Q: What does PBE+D3(BJ) give for monoclinic In₂AlGaSe₂Te₂ (Pm)?
A: The volume is 29.5 A^3/atom.

Task: estimate the r2SCAN result for GeSi3 (C2/m).
Answer: polycrystalline shear modulus in the Voigt-Reuss-Hill approximation 65.98 GPa, Young's modulus (Voigt–Reuss–Hill average) 159.4 GPa, ν (Hill average) 0.208, empirically predicted hardness HV 9.963 GPa, longitudinal wave velocity of the polycrystalline aggregate 7.546 km s⁻¹ and transverse elastic wave velocity in the polycrystal 4.583 km s⁻¹